Calculated properties

r2SCAN, with faces that a learned potential relaxed and DFT didn't gives Nb₃ScO₆ (P6₃22, no. 182) an energy of formation of a 5 nm nanocrystal based on surface slabs optimised with an ML potential instead of DFT of -2.744 eV atom⁻¹.
r2SCAN, with faces that a learned potential relaxed and DFT didn't predicts that K2Si4O9 (I-4) has an energy of formation of a 5 nm nanocrystal based on surface slabs optimised with an ML potential instead of DFT of -2.747 eV atom⁻¹.
r2SCAN, with faces that a learned potential relaxed and DFT didn't predicts that Ti₉Ge₂N₈ (P6₃/mmc, no. 194) (face: (1 0 8)) has an energy of formation of a 5 nm nanocrystal based on surface slabs optimised with an ML potential instead of DFT of -1.499 eV atom⁻¹.
PBEsol, with faces that a learned potential relaxed and DFT didn't predicts that Li2LaSi2C (I4/mmm) (face: (0 0 1)) has an energy of formation of a 5 nm nanocrystal based on surface slabs optimised with an ML potential instead of DFT of -0.145 eV atom⁻¹.
r2SCAN, with faces that a learned potential relaxed and DFT didn't gives Ta₂La₂O₇Br₂ (C2/m, no. 12) an energy of formation of a 5 nm nanocrystal based on surface slabs optimised with an ML potential instead of DFT of -3.052 eV atom⁻¹.
BEEF-vdW, with faces that a learned potential relaxed and DFT didn't gives BiK₃O₃ (I4̄3m, no. 217) an energy of formation of a 5 nm nanocrystal based on surface slabs optimised with an ML potential instead of DFT of -1.391 eV atom⁻¹.
r2SCAN+U, with faces that a learned potential relaxed and DFT didn't gives GaFe₃La₂Ba₄O₁₂F₂ (Pmma, no. 51) an energy of formation of a 5 nm nanocrystal based on surface slabs optimised with an ML potential instead of DFT of -2.791 eV atom⁻¹.
r2SCAN, with faces that a learned potential relaxed and DFT didn't gives NiGd₄Si₃O₁₃ (P6₃, no. 173) an energy of formation of a 5 nm nanocrystal based on surface slabs optimised with an ML potential instead of DFT of -3.091 eV atom⁻¹.
PBEsol, with faces that a learned potential relaxed and DFT didn't gives BC8 tin an energy of formation of a 5 nm nanocrystal based on surface slabs optimised with an ML potential instead of DFT of 0.240 eV atom⁻¹.
r2SCAN, with faces that a learned potential relaxed and DFT didn't gives NiCo₂Li (Immm, no. 71) an energy of formation of a 5 nm nanocrystal based on surface slabs optimised with an ML potential instead of DFT of 0.225 eV atom⁻¹.
r2SCAN+rVV10, with faces that a learned potential relaxed and DFT didn't gives RbSi₂O₇As (P4₂/m, no. 84) an energy of formation of a 5 nm nanocrystal based on surface slabs optimised with an ML potential instead of DFT of -2.292 eV atom⁻¹.
r2SCAN, with faces that a learned potential relaxed and DFT didn't gives Zr₃C₂Te (P3̄m1, no. 164) an energy of formation of a 5 nm nanocrystal based on surface slabs optimised with an ML potential instead of DFT of -0.777 eV atom⁻¹.
r2SCAN+rVV10, with faces that a learned potential relaxed and DFT didn't gives Cs₂Ge₃Te₄ (P3̄, no. 147) an energy of formation of a 5 nm nanocrystal based on surface slabs optimised with an ML potential instead of DFT of -0.379 eV atom⁻¹.
r2SCAN, with faces that a learned potential relaxed and DFT didn't predicts that Na₂KPO₄ (I4̄2m, no. 121) has an energy of formation of a 5 nm nanocrystal based on surface slabs optimised with an ML potential instead of DFT of -2.317 eV atom⁻¹.
r2SCAN, with faces that a learned potential relaxed and DFT didn't gives AlCo₂Si (Fm3̄m, no. 225) an energy of formation of a 5 nm nanocrystal based on surface slabs optimised with an ML potential instead of DFT of -0.350 eV atom⁻¹.
r2SCAN, with faces that a learned potential relaxed and DFT didn't predicts that Sc₆NaN₂ (P3̄m1, no. 164) has an energy of formation of a 5 nm nanocrystal based on surface slabs optimised with an ML potential instead of DFT of -0.706 eV atom⁻¹.